Cu4Zn2HfTiSe8 [#5]
functional: DFT-PBEsol
excess enthalpy over a mechanical mixture of I-4 Cu2ZnHfSe4 and I-4 Cu2ZnTiSe4: 0.591 meV atom⁻¹